{"formula": "Zn23Er6Ge", "sg": "Fm-3m", "xc": "r²SCAN", "first-neighbor distance r(Zn–Zn) [Å]": 2.57, "nearest-neighbour Er–Ge distance [Å]": 2.74}
{"formula": "C9H14Cl4", "sg": "P-1", "xc": "r2SCAN+rVV10", "nearest-neighbour C–H distance [Å]": 1.09, "first-neighbor distance r(C–C) [Å]": 1.51, "nearest-neighbour C–Cl distance [Å]": 1.79}
{"formula": "CsHg(SO4)2", "sg": "P-3", "xc": "r²SCAN", "nearest-neighbour S–O distance [Å]": 1.46, "nearest-neighbour Hg–O distance [Å]": 2.30, "nearest-neighbour Cs–O distance [Å]": 3.13}
{"formula": "orthorhombic K2Co2S3O12", "xc": "r2SCAN+U", "nearest-neighbour S–O distance [Å]": 1.47, "nearest-neighbour Co–O distance [Å]": 2.06, "nearest-neighbour K–O distance [Å]": 2.80}
{"formula": "Au3V12Si", "sg": "Pmmm", "xc": "r²SCAN", "first-neighbor distance r(V–V) [Å]": 2.28, "nearest-neighbour V–Si distance [Å]": 2.59, "nearest-neighbour V–Au distance [Å]": 2.69}
{"formula": "Rb3Br2Cl", "sg": "Immm", "xc": "r2SCAN+rVV10", "nearest-neighbour Rb–Cl distance [Å]": 3.29, "nearest-neighbour Rb–Br distance [Å]": 3.38}
{"formula": "PaTl2NaTe4", "sg": "P2/m", "xc": "r2SCAN+rVV10", "nearest-neighbour Pa–Te distance [Å]": 2.93, "nearest-neighbour Na–Te distance [Å]": 3.15, "nearest-neighbour Tl–Te distance [Å]": 3.33}
{"formula": "NpMgTl2Se4", "sg": "P2/m", "xc": "r2SCAN+rVV10", "nearest-neighbour Mg–Se distance [Å]": 2.79, "nearest-neighbour Np–Se distance [Å]": 2.79, "nearest-neighbour Tl–Se distance [Å]": 3.25}